First-principles data

NiCoBaAs2 (I-4m2) was studied in r²SCAN, where its D(E) averaged from about 0.2 eV below to about 0.2 eV above E_F equals 0.582 states/eV per atom, its spin polarization around the Fermi energy equals 17.84 % and its maximum site-projected spin moment equals 1.386 Bohr magnetons.